MS2 gives PtCu$_2$Al$_2$ (P3m1, #156) (remark: doubtful: it includes the strain energy of another functional's geometry) a ΔH$_f$ of -0.5 eV/atom. MS-PBEl gives D019 Ti3In (P63/mmc) a ΔH$_f$ of -0.2 eV/atom. PBEsol+D3(BJ) predicts that Ga$_4$SiGeSe$_2$ (I-4, #82) has a ΔH$_f$ of -0.2 eV/atom. DFT (LDA) predicts that FrYO2 (P63/mmc) has a ΔH$_f$ of -3.0 eV/atom. hybrid DFT (HSE06) gives Cs$_2$Rb$_2$OAt$_2$ (I4/mmm, #139) a ΔH$_f$ of -1.5 eV/atom. DFT (r2SCAN) gives AgCuZnSiSe$_4$ (I-4, #82) a ΔH$_f$ of -0.5 eV/atom. SevenNet-l3i5 (machine-learned potential) gives PdPtAgGa (I4/mmm, #139) a ΔH$_f$ of -0.4 eV/atom. PET-OMAD-S (machine-learned potential) predicts that CsCl$_2$ (C2/m, #12) has a ΔH$_f$ of -1.4 eV/atom. vdW-DF gives Pb$_3$SnS$_4$ (P4/mmm, #123) a ΔH$_f$ of -0.7 eV/atom. r²SCAN+D3(BJ) gives InGaAl2O6 (R-3) a ΔH$_f$ of -2.5 eV/atom. vdW-DF2 gives SrYAl$_4$ (F-43m, #216) a ΔH$_f$ of -0.4 eV/atom. rVV10 predicts that Cu$_2$N$_2$C$_2$SO (Pm, #6) has a ΔH$_f$ of -0.1 eV/atom. BEEF-vdW gives Zr$_2$AlIn (I4/mmm, #139) a ΔH$_f$ of -0.3 eV/atom. MACE-MPA-0 (machine-learned potential) gives KRbPdO2 (C2/m) a ΔH$_f$ of -1.1 eV/atom. PET-OMat-S (machine-learned potential) predicts that Na$_2$ZnSiTe$_4$ (I-4, #82) has a ΔH$_f$ of -0.5 eV/atom. DFT (PBEsol) gives Mg$_5$SSe$_4$ (Immm, #71) a ΔH$_f$ of -1.3 eV/atom. DFT (r2SCAN) predicts that MgNi$_2$Al (P4/mmm, #123) has a ΔH$_f$ of -0.4 eV/atom. hybrid DFT (HSE06) predicts that BeCdSi$_2$As$_4$ (I-4, #82) has a ΔH$_f$ of -0.2 eV/atom. DFT (PBEsol) gives TlIn3H4O4 (P1) (remark: doubtful: it includes the strain energy of another functional's geometry) a ΔH$_f$ of -0.6 eV/atom. hybrid DFT (HSE06) predicts that ZnY$_2$GeO$_6$ (R-3, #148) has a ΔH$_f$ of -2.6 eV/atom. DFT (PBEsol) predicts that K$_2$PtSb$_2$ (Cmcm, #63) has a ΔH$_f$ of -0.4 eV/atom. DFT (r2SCAN) gives V$_6$AlSn (Pm-3, #200) a ΔH$_f$ of -0.1 eV/atom. MACE-MPA-0 (machine-learned potential) gives TaVW$_2$ (Imm2, #44) a ΔH$_f$ of -0.1 eV/atom. LAK gives La$_3$AlO (P4/mmm, #123) a ΔH$_f$ of -1.3 eV/atom.